We ran r²SCAN on BaMgSi (#129) and found that its ρλ along the worst axis is 274 ×10⁻¹⁶ Ω m².

When MnFe6Ge (#187) is calculated with r²SCAN, the ρλ along the worst axis is 20.1 ×10⁻¹⁶ Ω m² and the current spin polarization is 52 %.

When La4IrAsS2 (P2/m) is calculated with r2SCAN+rVV10, the ρλ along the worst axis is 36.0 ×10⁻¹⁶ Ω m².

We ran r2SCAN+rVV10 on Ca2La2Sb2N (#139) and found that its ρλ along the worst axis is 59.2 ×10⁻¹⁶ Ω m².

We ran r²SCAN on Sc5Mg2Rh2Pd (#127) and found that its ρλ along the worst axis is 27.5 ×10⁻¹⁶ Ω m².

We ran r²SCAN on La3Au2Sn2 (#12) and found that its ρλ along the worst axis is 33.0 ×10⁻¹⁶ Ω m².

When Mg5RhAg4 (#123) is calculated with r²SCAN, the ρλ along the worst axis is 12.5 ×10⁻¹⁶ Ω m².

When Pd2Cu5Zn (#55) is calculated with r²SCAN, the ρλ along the worst axis is 14.0 ×10⁻¹⁶ Ω m².